At the HSE06@PBE level, a 2D sheet of MoSSe (P-3m1) (3-layer stack) (remark: doubtful) shows an electron affinity χ of 3.52 eV.
At the DFT (LDA) level, PtSTe (11-20) (P3m1) (slab thickness = 3.8 Å) shows an electron affinity χ of 4.10 eV.
At the DFT-PBEsol level, ordered Hf₀.₅Zr₀.₅O₂ (001) (P2₁) (slab thickness = 15.6 Å) shows an electron affinity χ of 1.50 eV.
At the DFT-PBEsol level, a sheet of Ga3Te2Se shows an electron affinity χ of 3.59 eV.
According to DFT-PBEsol, Al₂CS (11-20) (R3m) (slab thickness = 6.9 Å) has an electron affinity χ of 3.82 eV.
At the DFT-HSE06 level, a 2D sheet of WSSe (P-3m1) (2-layer stack) shows an electron affinity χ of 4.12 eV.
According to AM05, the (11-20) surface of Cd4S3Se (P3m1) (4.2 Å film) has an electron affinity χ of 3.53 eV.
According to DFT (LDA), a neutral oxygen monovacancy (V_O) in a sheet of ZnH₂O₂ (supercell of 35 atoms) (remark: doubtful) has an electron affinity χ of 1.51 eV.
At the MS2 level, a 2D sheet of 1T-HfSe₂ (P-3m1) (1-layer slab) shows an electron affinity χ of 5.04 eV.
According to DFT-PBEsol, a 2D sheet of Sc₂SeTe₂ (remark: doubtful) has an electron affinity χ of 4.78 eV.
According to DFT (LDA), a 2D sheet of Sb₂Te₃ (R-3m) (3-layer stack) has an electron affinity χ of 4.62 eV.
According to rev-vdW-DF2, a sheet of CdPTe3 (R-3) (2 layers) has an electron affinity χ of 4.71 eV.